formula	space group	case	functional	remark	result
HF/HCl-driven aqueous cleavage of the Si-O bond in the SiO_xN_y model cluster Si(NH2)(OH)2-OSiH3	-	microsolvated by 3 additional H2O, c(preassociated etchant) = 1 mol/L, associative path	PBE0-D3(BJ)/SMD//B3LYP-D4	this method missed its lab check; the change with temperature is unreliable; probably overstates the barrier, as another protonated group would leave first	log10 of the reaction rate per bond in 1/s from the Eyring equation at 80 °C with the preassociated etchant complex at 1 M 6.6
O-transfer step from adsorbed CFO to the Rh(100) surface, CFO* → CF* + O*	-	-	optB88-vdW//rev-vdW-DF2	not checked against measurements	energy of reaction with all species adsorbed separately -0.03 eV
Si0.5Ge0.5(100)-(2×1), with one H on each dimer atom, then modified (added O: 6.5 per nm²)	-	recoil ejection of O from the surface, kick along the outward normal to the O atom, which has 2 O-Si bonds to the surface and lies 1.21 Å below the highest atom, 1.22 nm² cell at 0 K	r2SCAN meta-GGA	on a coarse k-mesh that may miss the band edges	calculated initial band gap of the slab (before the kick) 1.89 eV
TiN	Fm-3m	randomly placed Cu atoms on Ti sites, 12.0 per 100 lattice sites, or 24% of the Ti sites	LDA on PBEsol geometries	-	electronic density of states at the Fermi energy, N(E_F) 0.27 states/(eV atom)
an As vacancy near the interface of HfO2 on In-terminated InAs(001)	-	8.1 Å into the InAs from interface 1, the upper cation-terminated (001) face of InAs against HfO2, at a site bonded to 4 In	r2SCAN meta-GGA	one site in one model; one charge is only metastable; the same calculation in HSE06 missed its lab check	E_t − E_v (-1/-2), InAs 0.92 eV
HfO2 (polar orthorhombic, No. 29) doped with Ga and V on 9.38% and 9.38% of the cation sites respectively	-	fully relaxed (zero stress), one Hf26Ga3V3O64 SQS realization, single ferroelectric domain, Voigt axes 1 ∥ long lattice vector and 3 ∥ P counted from fluorite	DFT-LDA	not checked against measurements	second-order elastic constant C44 75 GPa; second-order elastic constant C55 45 GPa; second-order elastic constant C66 94 GPa
amorphous Si2N2O with surface densities of 1.7 NH2, 3.4 OH and 3.4 NH per nm²	-	C atom (bonded to 3 H and C) of intact adsorbed MeCHO, θ = 0.85 nm⁻²	r2SCAN ΔSCF on r2SCAN+rVV10 geometries	not checked against measurements; one small patch, and a learned potential made the glass; the surface is metastable, as it has a lower form; at best metastable, as a reacted form is lower	core-level C 1s binding-energy shift (relative to C bonded to 3 H and C in gaseous MeCHO) -1.28 eV; initial-state part of the C 1s shift (relative to C bonded to 3 H and C in gaseous MeCHO) -0.13 eV; final-state (screening) part of the C 1s shift (relative to C bonded to 3 H and C in gaseous MeCHO) -1.15 eV
reaction 1/2 [NiCl2]2(g) → Ni(s) + Cl2(g)	-	-	ωB97M(2) with measured sublimation enthalpies	the same calculation in ωB97M-V missed its lab check	enthalpy change of the reaction at 298 K 1.63 eV